HSE06+D3(BJ) gives AsSCl (P$\bar{1}$) (lattice parameters set to AsSBr values) a calculated electronic band gap of 2.5 eV. LMBJ gives corundum-type Mg$_4$Ta$_2$O$_9$ (P$\bar{3}$c1) (+1.5% (0001) biaxial strain) a calculated electronic band gap of 5.9 eV. HSE03 predicts that Tl$_2$SCl$_4$Br$_2$ (I4/mmm) (lattice parameters set to Tl$_2$SeCl$_4$Br$_2$ values) has a calculated electronic band gap of 2.4 eV. DFT (PBEsol) gives Y$_4$Zn$_3$Ga (R$\bar{3}$m) a calculated electronic band gap of 0.0 eV. HSE06@PBE predicts that BaPbSn2O6 (Amm2) has a calculated electronic band gap of 2.4 eV. HSE06 hybrid DFT gives CoGe$_2$ (C2/m) ((001)-plane biaxial strain: +3%, cell clamped out of plane) a calculated electronic band gap of 0.0 eV. As measured, unstrained CoGe2 (phase not stated) has a band gap of 0 eV (metallic, no gap). PBEsol+DMFT predicts that Ni$_3$Pt$_4$Cu (P4/mmm) (uniaxially strained by +3% along [001]) has a calculated electronic band gap of 0.0 eV. HSE06 hybrid DFT predicts that NpIn$_3$ (Pm$\bar{3}$m) has a calculated electronic band gap of 0.0 eV. HSE06+D3(BJ) predicts that ZrTeBrI (R3m) has a calculated electronic band gap of 0.9 eV. HSEsol gives BaHgAsF (P4/nmm) (lattice parameters set to BaCdAsF values) a calculated electronic band gap of 0.2 eV. HISS predicts that TiNb$_{15}$ (Pm$\bar{3}$m) (+2.4% (110) biaxial strain) has a calculated electronic band gap of 0.0 eV. HSE06+D3(BJ) gives CFN (Pmmn) a calculated electronic band gap of 7.0 eV.